Simulation summary

Compound  System  Functional  Remark  Result
α-quartz SiO2(0001) with 9.7 geminal silanol groups per nm²  reaction O-H* + InMe3 → O-InMe2* + CH4 (first ligand exchange), 1.44 nm² cell  r2SCAN+rVV10  -  zero-point energy correction to the activation energy from the adsorbed state -0.08 eV; ΔZPE of the transition state relative to the separated reactants -0.05 eV; zero-point vibrational energy (ZPVE) correction to the adsorption energy of the reactant before it reacts 0.03 eV; ZPE(separated products) − ZPE(separated reactants) 0.02 eV
Ge(100)-(2×1), with one Cl on each dimer atom  etch step (*Ge)2GeCl2 + H2O(g) → (*Ge)GeCl2(OH) + *GeH (H2O breaking the Ge-Ge back bond; once the site has reacted with 1 Cl2), 1.28 nm² cell  r2SCAN+rVV10  includes the strain of a crowded layer; the saddle covers only a later part of the step  ZPE correction to the activation energy from the adsorbed state -0.14 eV; ZPE(TS) − ZPE(separated reactants) -0.07 eV